According to r2SCAN, sodium cyanide (space group Cc) has a calculated energy gap of 5.7 eV.
At the LDA level, B$_{5}$N$_{4}$Sb (space group I$\bar{4}$) shows a calculated energy gap of 2.6 eV.
At the r2SCAN level, SbInTe$_{2}$ (space group R$\bar{3}$m) shows a calculated energy gap of 0.0 eV.
At the HSE06 level, WPdNi$_{2}$ (space group I$\bar{4}$m2) shows a calculated energy gap of 0.0 eV.
At the HSE06 level, VCrIr$_{3}$Mn$_{3}$ (space group P$\bar{6}$m2) (under uniaxial strain of +2% in the [11$\bar{2}$0] direction) shows a calculated energy gap of 0.0 eV.
According to LDA, CaCu$_{2}$Si (space group P6$_{3}$/mmc) has a calculated energy gap of 0.0 eV.
At the DD-RSH-CAM+SOC level, NaLi$_{2}$BiI$_{6}$ (space group R3) (-1.5% equibiaxial strain in (0001)) shows a calculated energy gap of 2.9 eV.
As measured, Al0.5In0.5N (alloy, wurtzite, P63mc) has an optical gap of 2.56 eV (film, sputtered on sapphire, degenerate n-type 10^20-10^21 cm-3, Burstein-Moss shifted). At the PBEsol level, InAlN$_{2}$ (space group R$\bar{3}$m) (under 12 GPa pressure) shows a calculated energy gap of 2.3 eV.